Compound & Symmetry & Case & Theory & Remark & Result \\
\hline
(11$\bar{2}$0)-oriented ordered ScSe$_{0.5}$S$_{0.5}$ surface & R3m & 5.5 Å thick layer & WC & - & calculated band-gap energy 0.00 eV \\
Fe$_{2}$RuNi$_{2}$Cu & C2 & - & HSEsol & - & density of states within about 0.4 eV of the Fermi energy 0.435 states/eV per atom; DOS spin polarization near E$_{F}$ -16.69 %; largest local spin magnetic moment μ$_{spin}$ 3.364 Bohr magnetons \\
Sc$_{2}$GaAl$_{2}$N$_{5}$ & R$\bar{3}$m & - & LDA & doubtful: it includes the strain energy of another functional's geometry & ΔE$_{f}$ -1.62 eV per atom \\
BaCa2Mg9 & R-3m & - & PBEsol & - & lattice parameter along the a axis 6.255 Å; unit cell dimension c 29.76 Å \\
Zr$_{3}$AlC & Cmcm & - & HSE06 & - & calculated band-gap energy 0.00 eV \\
Sr$_{3}$RhIn$_{3}$Sn$_{2}$ & P$\bar{6}$2m & - & r2SCAN & - & average volume per atom 27.6 Å³/atom \\
BeZn3SeTe3 & Cm & (010) surface, 10.3 Å film & r2SCAN & - & valence band maximum below the vacuum level 5.58 eV \\
Cu$_{2}$GaAlS$_{4}$ & I$\bar{4}$2m & $\mathrm{Zn_{Cu}}$, 6.25% Zn substitution & HSE06 & - & calculated widest DOS gap near the Fermi level E$_{F}$ 2.023 eV; calculated energy gap between occupied and unoccupied states 0.000 eV \\